α-Al2O3 with a hydroxylated (1-102) facet carrying terminal OH at 4.1 nm⁻² and bridged OH at 4.1 nm⁻², Si atom (in C3H9Si; bonded to 3 C, and to O of the surface) of the adsorbed product of the step O-H* + SiMe3(NMe2) → O-SiMe3* + HNMe2, at a coverage of 0.82/nm²; r2SCAN ΔSCF on r2SCAN+rVV10 geometries (remark: its lab check passed, but had no case like this; the product may have lower forms); Si 2p3/2 BE (vs. E_vac of the adsorbate-free surface, one-point calibration to experiment): 105.14 eV
a-InGaZnO (In:Ga:Zn = 1:3:6), O atom (bonded to 2 Ga and 1 Zn; 3.59 Å from the defect) at interstitial H (charge -1; as a hydroxyl; nearest metals Zn at 2.5 Å, Ga at 2.5 Å, In at 2.6 Å, Zn at 2.6 Å and Zn at 2.9 Å); DFT (r2SCAN) (remark: not checked against measurements; a learned potential made the glass; metals trap two of the electrons, and in HSE06 such forms are almost never as stable as charge +1; includes a lasting rearrangement of the glass; without the cell's charged background, about 0.2 eV higher per unit of positive charge; with the core hole its sign may differ); O 1s BE shift (initial state only) vs. mean O BE of the defect-free film: 0.11 eV; initial-state O 1s core-level binding energy shift relative to the same atom in the defect-free structure: 0.09 eV
NH/Mo(110), clean surface, molecular adsorption, coverage 0.89 nm⁻²; r2SCAN+rVV10; closest bonding distance of adsorbate N to surface Mo: 2.08 Å; largest change in N–H bond distance upon adsorption: -0.022 Å
CHF3 on Si(110) terminated by one H atom per surface Si atom, molecular adsorption, coverage 0.80 nm⁻²; HSE06-D3//r2SCAN+rVV10 (remark: not checked against measurements); adsorbate binding energy Eb (more negative = stronger binding): -0.14 eV
initially bare TiN(100), then modified (N replaced by 3 Cl: 1.4 per nm²), recoil ejection of Cl from the surface, 0.71 nm² slab at 0 K, outermost Cl launched along the outward normal, 1 bond to substrate Ti; r2SCAN molecular dynamics (remark: not checked against measurements; the fragment may still share charge with the slab where its flight was stopped); minimum recoil energy for ejection: 4.17 eV; threshold recoil energy normalized to the frozen-atom removal energy: 0.97
wurtzite gallium nitride, Li_{i}–Li_{Ga} complex, charge -1, Cs symmetry, local vibrational mode: the highest of 9 found about its light atoms; DFT (r2SCAN) (remark: further local modes may be missing); proportion of the vibrational mode's kinetic energy carried by the defect Li with the smaller separation from its closest N: 0.70; fraction of the mode's kinetic energy on one N atom 1.85 Å from the defect Li atom: 0.16; fraction of the mode's kinetic energy on the defect Li atom that is farther from its nearest N: 0.08; angle of the mode eigenvector to the c axis at the defect lithium atom lying closer to its nearest nitrogen neighbour: 72 degrees
elementary step CH3CH(C)NCHCNC(CH2)CH2* + O* → CH3CH(C)NCHCNC(CH)CH2* + OH* on Ni(111); optB88-vdW//rev-vdW-DF2 (remark: the same calculation in rev-vdW-DF2 missed its lab check); Ea relative to separately adsorbed reactants: 1.81 eV
the reaction Ru(EtCp)(dmpd)* + H* → Ru(EtCp)* + Hdmpd* on Ru(0001), Hdmpd: 2,4-dimethyl-1,3-pentadiene, dmpd: 2,4-dimethylpentadienyl; RPBE//rev-vdW-DF2 (remark: an adsorbed state has a lower form, perhaps behind a barrier; the path may rise further; only an estimate, as no saddle converged); Ea relative to separately adsorbed reactants: 1.49 eV
bare amorphous HfO2, surface O atom (bonded to 4 Hf; 2.2 Å below the surface's top heavy atom); PBEsol ΔSCF on r2SCAN+rVV10 geometries (remark: its lab check passed, but had no case like this; one small patch, and a learned potential made the glass); O 1s CEBE (vs. vacuum, calibrated to one measured line): 536.20 eV; O 1s binding energy shift relative to the substrate peak: 0.43 eV
amorphous HfO2 on monolayer MoS2, Hf atom (bonded to 7 O at 2.09 to 2.32 Å; 5.5 Å into the amorphous HfO2 from the interface) in a stack; PBEsol ΔSCF on HSE06+D3(BJ) geometries (remark: atoms' shifts narrowly missed their lab check; one small model of the interface; the frozen core made Hf's shifts 21% too large in test molecules); Hf 4f binding energy shift relative to the average inside the amorphous HfO2: 0.30 eV; initial-state contribution to the Hf 4f core-level shift relative to the mean line inside the amorphous HfO2: 0.34 eV; screening contribution to the Hf 4f binding energy shift relative to the average in the amorphous HfO2 interior: -0.04 eV
the reaction cyclo[C(CH2CH3)(SiI3)CHCHCHCH]* → (EtCp)* + SiI3* on Si-terminated IrSi(011) (axes b < a < c); RPBE//rev-vdW-DF2; ETS − EIS, with the adsorbed reactant as initial state: 1.22 eV; apparent activation barrier, referenced to the gas-phase reactant: 1.16 eV
octafluorocyclobutane adsorbed on dried amorphous SiO2, with strained, exposed Si and 1.4 free OH per nm², molecular adsorption, coverage 0.69 nm⁻²; HSE06-D3//r2SCAN+rVV10 (remark: the same calculation in r2SCAN+rVV10 missed its lab check; one small patch, and a learned potential made the glass; the surface is metastable, as it has a lower form); adsorbate binding energy Eb (more negative = stronger binding): -0.35 eV
wet-etch step in which aqueous H2F3⁻ breaks the Si-H bond of the silicon model cluster Si(SiH3)3-H, associative pathway, 3 additional explicit waters, etchant concentration 1 mol/L; LC-ωPBE-D3(BJ)/SMD//B3LYP-D4 (remark: this method missed its lab check); complexation free energy at 25 °C (reactant complex minus separated reactants): 32.6 kJ/mol; ΔG_TS1 vs. isolated reactants (Si–F bond making plus 3 H transfers, T = 25 °C): 88.0 kJ/mol; ΔG(separated reactants → intermediate adduct) at 25 °C: 77.6 kJ/mol; ΔG(TS2, Si–H cleavage + H transfer) vs. separated reactants at 25 °C: 91.7 kJ/mol; G_rel of the product complex (25 °C, reference: infinitely separated reactants): -12.4 kJ/mol
the reaction Ni(iPr-dad)* → Ni(CH3CH(CH3)NCHCNCH(CH3)CH3)* + H* on Si-terminated NiSi2(111), iPr-dad: 1,4-diisopropyl-1,4-diazabutadiene; rev-vdW-DF2 (remark: this method missed its lab check); ETS − EIS, with the adsorbed reactant as initial state: 1.09 eV
amorphous In-Ga-Zn oxide (In:Ga:Zn = 4:2:3), In atom (bonded to 5 O; 3.77 Å from the defect) at interstitial H (charge -1; as a hydroxyl; nearest metals In at 2.6 Å, In at 2.7 Å, In at 3.0 Å, Zn at 3.0 Å and In at 3.2 Å); HSE06 on r2SCAN geometries (remark: such values missed their lab check, which had only other elements; a learned potential made the glass; metals trap two of the electrons, and in HSE06 such forms are almost never as stable as charge +1); C_Q(¹¹⁵In): 130 MHz
amorphous In-Ga mixed oxide with a molar In-to-Ga ratio of 1:5, O atom (bonded to 3 Ga; 3.17 Å from the defect) at an O vacancy holding one H (charge +1; as H on metal; the missing O was bonded to 1 In and 3 Ga; nearest metals Ga at 2.0 Å, In at 2.3 Å, Ga at 2.4 Å, Ga at 2.9 Å and In at 3.6 Å); DFT (r2SCAN) (remark: not checked against measurements; a learned potential made the glass; without the cell's charged background, about 0.2 eV higher per unit of positive charge; with the core hole its sign may differ); O 1s BE shift (initial state only) vs. mean O BE of the defect-free film: 0.17 eV; initial-state O 1s core-level binding energy shift relative to the same atom in the defect-free structure: -0.17 eV